DFT results

orthorhombic Nb36O37 in Cmmm by r²SCAN -> magnetization M 0.0 μ_B/atom
SmWN3 in Pna21 by HSE06 (remark: 4f moments left out) -> magnetization M 0.0 μ_B/atom
tetragonal BaMgSi in P4/nmm by optB86b-vdW -> magnetization M 0.0 μ_B/atom
trigonal HgSb2 in P-3m1 by r2SCAN+rVV10 -> magnetization M 0.0 μ_B/atom